Sn2GePb5 (space group Cmm2, orthorhombic), (001) plane strained biaxially by +3% by PET-OMAD-S (machine-learned potential) (remark: without LO-TO splitting) => maximum zone-center phonon frequency (no LO-TO splitting) 179 cm^-1
In2Al3As3P2 (space group R3m, rhombohedral), (0001) plane strained biaxially by +1% by PBEsol (remark: without LO-TO splitting) => maximum zone-center phonon frequency (no LO-TO splitting) 437 cm^-1
Ca2Co3Pt (space group R-3m, rhombohedral) by r2SCAN (remark: without LO-TO splitting) => maximum zone-center phonon frequency (no LO-TO splitting) 243 cm^-1
magnesium sesquicarbide (Mg2C3) (space group C2/m, monoclinic), (100) plane strained biaxially by -1.5% by HISS (remark: without LO-TO splitting) => maximum zone-center phonon frequency (no LO-TO splitting) 1776 cm^-1
Cd2ZrO4 (space group Pbam, orthorhombic) by SevenNet-l3i5 (machine-learned potential) (remark: without LO-TO splitting) => maximum zone-center phonon frequency (no LO-TO splitting) 619 cm^-1
Al5As4Sb (space group R3m, rhombohedral), constrained to the Ga5As4Sb lattice by PET-OMAD-S (machine-learned potential) (remark: without LO-TO splitting) => maximum zone-center phonon frequency (no LO-TO splitting) 375 cm^-1
AuAg4In3 (space group P-6m2) by PET-OMat-S (machine-learned potential) (remark: without LO-TO splitting) => maximum zone-center phonon frequency (no LO-TO splitting) 153 cm^-1
Sn3Ge3Si2 (space group R3m, rhombohedral) by r2SCAN (remark: without LO-TO splitting) => maximum zone-center phonon frequency (no LO-TO splitting) 350 cm^-1
Ca2ScNbO6 (space group R-3, rhombohedral), constrained to the Sr2ScNbO6 lattice by HSE06 (remark: without LO-TO splitting) => maximum zone-center phonon frequency (no LO-TO splitting) 776 cm^-1
LiCdInSe3 (space group Cm, monoclinic) by r2SCAN (remark: without LO-TO splitting) => maximum zone-center phonon frequency (no LO-TO splitting) 368 cm^-1
In3Ga2AlSb6 (space group P-4m2, tetragonal) by r2SCAN (remark: without LO-TO splitting) => maximum zone-center phonon frequency (no LO-TO splitting) 317 cm^-1
MgHg2Te3 (space group Imm2, orthorhombic), at a pressure of 4 GPa by PBEsol+D3(BJ) (remark: doubtful: it relaxed to a cell whose proportions differ from the given one's by over 8%; without LO-TO splitting) => maximum zone-center phonon frequency (no LO-TO splitting) 318 cm^-1
Ag2Cu2Sn (space group I4mm) by r2SCAN (remark: without LO-TO splitting) => maximum zone-center phonon frequency (no LO-TO splitting) 175 cm^-1
NaAgTe (space group P4/nmm, tetragonal) by HSE06 (remark: without LO-TO splitting) => maximum zone-center phonon frequency (no LO-TO splitting) 145 cm^-1
SnGe (space group Pmna, orthorhombic), under uniaxial strain of +2% in the [010] direction by r2SCAN (remark: without LO-TO splitting) => maximum zone-center phonon frequency (no LO-TO splitting) 261 cm^-1
SrTaP2O8 (space group C2/m, monoclinic), (001) plane strained biaxially by +2% by PBEsol (remark: without LO-TO splitting) => maximum zone-center phonon frequency (no LO-TO splitting) 1173 cm^-1